DFT results

[HISS] inverse Heusler Fe2CoSi in #216: density of states within about 0.2 eV of the Fermi level = 0.762 states/eV per atom, spin polarisation near the Fermi level = -67.39 %, largest spin moment on one atom = 3.057 μB
[MGGAC] Ca2YAg(110) surface in #99, 10.3 Å film: density of states within about 0.2 eV of the Fermi level = 0.977 states/eV per atom
[r²SCAN] Nb4SiBi2 in I4/mcm, (101) surface, 11.1 Å film: density of states within about 0.2 eV of the Fermi level = 0.699 states/eV per atom
[r2SCAN-L] Mg5Zn(110) surface in #123, 8.9 Å film: density of states within about 0.2 eV of the Fermi level = 0.393 states/eV per atom
[HSE12] TiTaAl(10-10) surface in #194, 3.9 Å film: density of states within about 0.2 eV of the Fermi level = 0.647 states/eV per atom
[HSE] CeSn(10-10) surface in #194, 3.8 Å film: density of states within about 0.2 eV of the Fermi level = 1.064 states/eV per atom
[r2SCAN+SOC] Sr3InAlSi2(010) surface in #44, 7.2 Å film (remark: doubtful): density of states within about 0.2 eV of the Fermi level = 0.565 states/eV per atom
[DFT-LDA] bcc Fe(110) surface, 11.8 Å film: density of states within about 0.2 eV of the Fermi level = 1.118 states/eV per atom, spin polarisation near the Fermi level = 24.49 %, largest spin moment on one atom = 2.220 μB, magnetocrystalline anisotropy (positive for an easy axis) = 0.066 meV/atom, magnetocrystalline anisotropy per area of the film (positive for an easy axis) = 1.179 mJ/m², orbital moment of the most magnetic element = 0.044 μB
[r²SCAN] Sc4TiO4Se4 in C2/m, (100) surface, 19.7 Å film: density of states within about 0.2 eV of the Fermi level = 0.086 states/eV per atom
[r2SCAN+rVV10] W3Mo2 in R-3m, (0001) surface, 13.6 Å film: density of states within about 0.2 eV of the Fermi level = 0.568 states/eV per atom
[GGA-PBEsol] SrZnGa in #44: density of states within about 0.2 eV of the Fermi level = 0.470 states/eV per atom
[HSE] Nb6Mo5Mn(001) surface in #71, 6.7 Å film: density of states within about 0.2 eV of the Fermi level = 0.871 states/eV per atom